DFT results

Q: What does mBEEF give for Sc3RuAl2 in P4/mmm, #123?
A: The electronic DOS in a window of about ±0.4 eV centered on the Fermi energy is 0.352 states/eV per atom.

Q: What does GGA-PBEsol give for Ca2Rh3Ni2B4 in Fmmm, #69?
A: The electronic DOS in a window of about ±0.4 eV centered on the Fermi energy is 0.309 states/eV per atom, the Voigt–Reuss–Hill shear modulus is 81.50 GPa, the Young's modulus (Voigt–Reuss–Hill average) is 209.9 GPa, the νH is 0.288, the vL (polycrystal) is 6.444 km/s and the polycrystalline transverse sound velocity is 3.517 km/s.

Q: What does HSE give for Nb5TaC3N3 in P3m1, #156?
A: The electronic DOS in a window of about ±0.4 eV centered on the Fermi energy is 0.328 states/eV per atom.

Q: What does SG4 give for W3Ta8Mo in Immm, #71?
A: The electronic DOS in a window of about ±0.4 eV centered on the Fermi energy is 0.944 states/eV per atom and the energy relative to the composition-weighted average of WMo3 and WTa3 in their Fm-3m forms is -40.69 meV per atom.

Task: estimate the HSEsol result for Mg2AgZn2Hg in C2/m, #12.
Answer: electronic DOS in a window of about ±0.4 eV centered on the Fermi energy 0.219 states/eV per atom and largest normal-mode wavenumber at the simulation cell's Brillouin-zone center 256.1 cm^-1

Q: What does AM05 give for RbKN2F in C2/m, #12?
A: The electronic DOS in a window of about ±0.4 eV centered on the Fermi energy is 0.409 states/eV per atom.

Task: estimate the TASK result for Ag6TeSe6 in R-3m, #166.
Answer: electronic DOS in a window of about ±0.4 eV centered on the Fermi energy 0.380 states/eV per atom

Q: What does GGA-PBEsol give for ZrTaNb4N6 in P-6m2, #187?
A: The electronic DOS in a window of about ±0.4 eV centered on the Fermi energy is 0.252 states/eV per atom, the Voigt–Reuss–Hill shear modulus is 201.2 GPa, the Young's modulus (Voigt–Reuss–Hill average) is 501.8 GPa, the stiffness matrix element C11 is 602.0 GPa, the stiffness matrix element C12 is 212.8 GPa and the stiffness matrix element C13 is 172.0 GPa.

Task: estimate the GGA-PBEsol result for Al5N2Sb3 in Imm2, #44.
Answer: electronic DOS in a window of about ±0.4 eV centered on the Fermi energy 0.237 states/eV per atom and largest normal-mode wavenumber at the simulation cell's Brillouin-zone center 653.5 cm^-1

Q: What does GGA-PBEsol give for SnSi4Ge3C2 in Imm2, #44?
A: The electronic DOS in a window of about ±0.4 eV centered on the Fermi energy is 0.168 states/eV per atom, the largest normal-mode wavenumber at the simulation cell's Brillouin-zone center is 707.2 cm^-1 and the energy relative to the composition-weighted average of SnSi4Ge5 and SnSi4C5 in their Imm2 forms is 254.8 meV per atom.

Task: estimate the GGA-PBEsol result for VTa4HfC6 in P-3m1.
Answer: electronic DOS in a window of about ±0.4 eV centered on the Fermi energy 0.346 states/eV per atom, Voigt–Reuss–Hill shear modulus 223.2 GPa, Young's modulus (Voigt–Reuss–Hill average) 543.4 GPa, stiffness matrix element C11 604.9 GPa, stiffness matrix element C12 163.8 GPa and stiffness matrix element C13 196.1 GPa

Task: estimate the r²SCAN result for K2EuCdBiSb in I2_12_12_1, #24.
Answer: electronic DOS in a window of about ±0.4 eV centered on the Fermi energy 1.423 states/eV per atom, spin polarization around the Fermi energy 98.11 %, Voigt–Reuss–Hill shear modulus 11.34 GPa, Young's modulus (Voigt–Reuss–Hill average) 28.80 GPa, maximum spin magnetic moment on a single atom 6.897 Bohr magnetons and νH 0.271

Task: estimate the LDA result for Ba2Ca8ZnCd in I4/mmm.
Answer: electronic DOS in a window of about ±0.4 eV centered on the Fermi energy 1.222 states/eV per atom

Task: estimate the GGA-PBEsol result for BaZn in R-3m, #166.
Answer: electronic DOS in a window of about ±0.4 eV centered on the Fermi energy 0.998 states/eV per atom, direction-averaged Drude plasma frequency 2.675 eV, unscreened plasma energy in the basal plane 3.037 eV, ħω_p,c 1.738 eV, bulk resistivity × MFP, directional mean 30.99 10⁻¹⁶ Ω m² and ρ0λ within the basal plane 24.30 10⁻¹⁶ Ω m²

Q: What does WC give for La3Y2Si2O12 in C2/m, #12?
A: The electronic DOS in a window of about ±0.4 eV centered on the Fermi energy is 0.535 states/eV per atom.

Task: estimate the optB88-vdW result for In2Ga2NP2As in Pmm2, #25.
Answer: electronic DOS in a window of about ±0.4 eV centered on the Fermi energy 0.042 states/eV per atom

Task: estimate the GGA-PBEsol result for Zr3V3C5N in P4/mmm, #123 (on the lattice of Ti3V3C5N).
Answer: electronic DOS in a window of about ±0.4 eV centered on the Fermi energy 0.431 states/eV per atom

Task: estimate the LDA result for SbSe5 in P2/m, #10.
Answer: electronic DOS in a window of about ±0.4 eV centered on the Fermi energy 0.356 states/eV per atom and largest normal-mode wavenumber at the simulation cell's Brillouin-zone center 201.2 cm^-1

Task: estimate the GGA-PBEsol result for Sr4Ir2Pt2C3N in Fmmm, #69.
Answer: electronic DOS in a window of about ±0.4 eV centered on the Fermi energy 0.363 states/eV per atom, Voigt–Reuss–Hill shear modulus 47.54 GPa, Young's modulus (Voigt–Reuss–Hill average) 124.0 GPa, largest normal-mode wavenumber at the simulation cell's Brillouin-zone center 942.4 cm^-1, νH 0.304 and vL (polycrystal) 4.447 km/s

Q: What does AM05 give for Mn4Pt4BiSb3 in P-43m, #215?
A: The electronic DOS in a window of about ±0.4 eV centered on the Fermi energy is 0.302 states/eV per atom, the spin polarization around the Fermi energy is 62.39 % and the maximum spin magnetic moment on a single atom is 3.836 Bohr magnetons.

Q: What does vdW-DF3-opt2 give for beta-Sn in I41/amd?
A: The electronic DOS in a window of about ±0.4 eV centered on the Fermi energy is 0.517 states/eV per atom.

Task: estimate the r2SCAN+rVV10 result for VPd3 in Pm-3m.
Answer: electronic DOS in a window of about ±0.4 eV centered on the Fermi energy 0.944 states/eV per atom, spin polarization around the Fermi energy 62.21 % and maximum spin magnetic moment on a single atom 1.627 Bohr magnetons

Task: estimate the TM result for Y4BiAsO4 in Cmmm.
Answer: electronic DOS in a window of about ±0.4 eV centered on the Fermi energy 0.147 states/eV per atom

Task: estimate the GGA-PBEsol result for AlNb2Mo3 in P2/m, #10.
Answer: electronic DOS in a window of about ±0.4 eV centered on the Fermi energy 0.839 states/eV per atom

Q: What does BEEF-vdW give for In2BiSb in P4mm, #99?
A: The electronic DOS in a window of about ±0.4 eV centered on the Fermi energy is 0.402 states/eV per atom and the energy relative to the composition-weighted average of InBi and InSb in their P4/nmm forms is 2.516 meV per atom.

Task: estimate the rev-vdW-DF2 result for CoNiGa2 in P4/mmm, #123.
Answer: electronic DOS in a window of about ±0.4 eV centered on the Fermi energy 0.573 states/eV per atom, spin polarization around the Fermi energy -9.02 % and maximum spin magnetic moment on a single atom 0.598 Bohr magnetons

Q: What does SCAN give for Sc3AlB8 in P6/mmm?
A: The electronic DOS in a window of about ±0.4 eV centered on the Fermi energy is 0.221 states/eV per atom.

Task: estimate the BEEF-vdW result for rock-salt vanadium carbide.
Answer: electronic DOS in a window of about ±0.4 eV centered on the Fermi energy 0.591 states/eV per atom and largest normal-mode wavenumber at the simulation cell's Brillouin-zone center 637.0 cm^-1

Task: estimate the r²SCAN result for TaWMo2Si8 in Pmmm, #47.
Answer: electronic DOS in a window of about ±0.4 eV centered on the Fermi energy 0.202 states/eV per atom

Task: estimate the r²SCAN result for W3ZrTi2N6 in P4/mmm, #123.
Answer: electronic DOS in a window of about ±0.4 eV centered on the Fermi energy 0.522 states/eV per atom

Q: What does rSCAN give for TaMo3Se7Te in P3m1, #156 (at 4.5 GPa)?
A: The electronic DOS in a window of about ±0.4 eV centered on the Fermi energy is 0.215 states/eV per atom.

Task: estimate the HISS result for YbLuCo4 in I-4m2.
Answer: electronic DOS in a window of about ±0.4 eV centered on the Fermi energy 0.249 states/eV per atom, spin polarization around the Fermi energy -15.84 % and maximum spin magnetic moment on a single atom 1.818 Bohr magnetons